Calculated properties

At the LDA level, VCr2InB4 [No. 47] shows a density of states N(E) averaged over approximately EF ± 0.2 eV of 0.522 states/eV per atom.
According to r²SCAN, Cr6PdGa [No. 200] (remark: doubtful) has a density of states N(E) averaged over approximately EF ± 0.2 eV of 0.946 states/eV per atom.
According to mBEEF, Pb3Ge5 [No. 160] (lattice parameters set to Sn3Ge5 values) has a density of states N(E) averaged over approximately EF ± 0.2 eV of 0.193 states/eV per atom.
At the PBEsol level, YGe3 [No. 63] shows a density of states N(E) averaged over approximately EF ± 0.2 eV of 0.317 states/eV per atom.
At the r²SCAN+rVV10 level, MgInSnSb [No. 99] (remark: doubtful) shows a density of states N(E) averaged over approximately EF ± 0.2 eV of 0.365 states/eV per atom and an average Fermi velocity of 10.10 10⁵ m/s.
According to PBEsol, Co8Pt [No. 139] (uniaxial strain ε = -0.5% along [110]) has a density of states N(E) averaged over approximately EF ± 0.2 eV of 1.079 states/eV per atom, a degree of spin polarisation around EF of -66.00 %, a maximum spin magnetic moment on a single atom of 1.659 μB, a strain energy of 0.166 meV atom⁻¹ and an axial stress under uniaxial loading (tensile positive) of -0.939 GPa.
At the WC level, AuIn4 [I41/a] shows a density of states N(E) averaged over approximately EF ± 0.2 eV of 0.405 states/eV per atom.
According to r²SCAN, Sb3GaS4Te2 [No. 8] has a density of states N(E) averaged over approximately EF ± 0.2 eV of 0.258 states/eV per atom.
At the TPSS level, rutile TaO2 [P42/mnm] (-3.6% biaxial strain in the (110) plane, other dimensions held) shows a density of states N(E) averaged over approximately EF ± 0.2 eV of 0.328 states/eV per atom.
According to PBEsol, Sc2CuS [No. 63] has a density of states N(E) averaged over approximately EF ± 0.2 eV of 0.535 states/eV per atom.
According to LDA, Ti7Bi [I4/mmm] (+1.5% biaxial strain in the (110) plane) (remark: doubtful: the average over energy may be far from the value at the Fermi level itself, and can even change the other way) has a density of states N(E) averaged over approximately EF ± 0.2 eV of 1.389 states/eV per atom.
At the r²SCAN level, MnNi3Cu3 [No. 107] shows a density of states N(E) averaged over approximately EF ± 0.2 eV of 0.671 states/eV per atom, a degree of spin polarisation around EF of -56.78 % and a maximum spin magnetic moment on a single atom of 3.692 μB.
At the PBEsol level, Nb6GaSn [No. 200] shows a density of states N(E) averaged over approximately EF ± 0.2 eV of 1.486 states/eV per atom.
At the HSE06 level, V5C3P2 [No. 166] shows a density of states N(E) averaged over approximately EF ± 0.2 eV of 0.386 states/eV per atom.
According to PBEsol, CuMo7 [P4/mmm] has a density of states N(E) averaged over approximately EF ± 0.2 eV of 0.856 states/eV per atom.
According to AM05, La4AlSbSe2 [No. 10] has a density of states N(E) averaged over approximately EF ± 0.2 eV of 0.494 states/eV per atom.
At the optB88-vdW level, Ta5WMn4 [No. 123] (under 3 GPa) shows a density of states N(E) averaged over approximately EF ± 0.2 eV of 0.526 states/eV per atom.
At the LDA level, Cu4Al [No. 87] shows a density of states N(E) averaged over approximately EF ± 0.2 eV of 0.289 states/eV per atom.
At the r²SCAN level, MnFe2Ga [No. 123] shows a density of states N(E) averaged over approximately EF ± 0.2 eV of 0.558 states/eV per atom, an average Fermi velocity of 2.649 10⁵ m/s, a degree of spin polarisation around EF of -66.79 % and a maximum spin magnetic moment on a single atom of 3.220 μB.
According to PBEsol, LaDyCu2Si2 [No. 164] (remark: doubtful) has a density of states N(E) averaged over approximately EF ± 0.2 eV of 1.363 states/eV per atom.
According to HSE03, ordered Cd0.5Hg0.5Te [No. 123] has a density of states N(E) averaged over approximately EF ± 0.2 eV of 0.401 states/eV per atom and an average Fermi velocity of 6.779 10⁵ m/s.
At the LDA level, Mg2CdGeS4 [Cm] (+1% biaxial strain in the (001) plane) shows a density of states N(E) averaged over approximately EF ± 0.2 eV of 0.029 states/eV per atom.
At the PBEsol level, TiNi5 [No. 65] (under biaxial strain of +1.5% in the (001) plane) shows a density of states N(E) averaged over approximately EF ± 0.2 eV of 1.075 states/eV per atom, a strain energy of 3.791 meV atom⁻¹ and an avg. in-plane stress (+ = tension) of 3.602 GPa.
According to HSE06, Mo2C [I4/mcm] has a density of states N(E) averaged over approximately EF ± 0.2 eV of 0.458 states/eV per atom.